Calculated properties

We ran DFT (PBEsol) on FeTi2S4(001) surface [C2/m] (15.0 Å thick film) (remark: doubtful) and found that its work function φ is 5.0 eV. When fluorite-type PtAl2(111) surface (13.6 Å thick film) is calculated with DFT (PBEsol), the work function φ is 4.2 eV.